Simulation summary

monoclinic ZrO2 (P21/c), S on O's site, charge -1, spin 1/2, on the O site with 3 Zr at a mean 2.09 Å, about C1 symmetry, nucleus: Zr with 6 O at 2.15 to 2.29 Å and 1 S at 2.42 Å, with the most spin by r2SCAN on HSE06 geometries (remark: hardly checked against measurements for such a metal; the orbital term is left out, and may be large; the isotropic part lacks core polarization; in a test radical the isotropic part was over 25% off the all-electron value) => axial ⁹¹Zr hyperfine coupling b (A∥ = a + 2b) 7.47 MHz